DFT results

With r2SCAN, we obtain for Mg2CdZnS4 in I-42m a S c-axis RMS displacement at 298 K of 0.102 angstrom and a √⟨u_⊥c²⟩ of S at 298 K of 0.103 angstrom.
Calculations on CuGdOSe in P4/nmm with r2SCAN yield a Se c-axis RMS displacement at 298 K of 0.095 angstrom and a √⟨u_⊥c²⟩ of Se at 298 K of 0.102 angstrom.
With r2SCAN+rVV10, we obtain for Ag5YBa2Se6 in C2/m a √⟨u_a²⟩ of Ag at 298 K of 0.171 angstrom, a b-axis RMS displacement of Ag at 298 K of 0.161 angstrom, an Ag c-axis RMS displacement at 298 K of 0.138 angstrom, a √⟨u_a²⟩ of Ba at 298 K of 0.115 angstrom, a b-axis RMS displacement of Ba at 298 K of 0.099 angstrom and a Ba c-axis RMS displacement at 298 K of 0.117 angstrom.
Calculations on Mg2Mo3O8 in P63mc with r2SCAN+U yield a Mg c-axis RMS displacement at 298 K of 0.066 angstrom, a √⟨u_⊥c²⟩ of Mg at 298 K of 0.071 angstrom, a Mo c-axis RMS displacement at 298 K of 0.056 angstrom, a √⟨u_⊥c²⟩ of Mo at 298 K of 0.051 angstrom, an O c-axis RMS displacement at 298 K of 0.070 angstrom and a √⟨u_⊥c²⟩ of O at 298 K of 0.068 angstrom.